Be$_3$HgS$_3$Se (P3m1)
functional: r²SCAN
volume: 17.6 Å³ per atom

B2NP (P-4m2)
functional: HSEsol
calculated band gap: 2.02 eV

BaIn2Te4 (Cccm)
functional: HSE
calculated smallest direct gap: 1.900 eV

W-Ni compound WNi$_2$ (Immm), +2% biaxial (001) strain at constant perpendicular cell length
functional: HSE
lowest optical phonon at the zone centre (negative if imaginary): 127.0 cm⁻¹